Computed values

At the r²SCAN level, RbTiVS4 (Cm) shows a highest spin moment in any atom-centred sphere of 1.59 μB.
According to r²SCAN, MgCd2O3 (Cmc21) has a Bader volume averaged over Mg sites of 5.1 Å³, a Bader volume averaged over Cd sites of 17.1 Å³ and a Bader volume averaged over O sites of 16.0 Å³.